compound  symmetry  functional  E_f [eV atom⁻¹]
Ir₅CoNb₂  I4/mmm, #139  RPA@r2SCAN  -0.6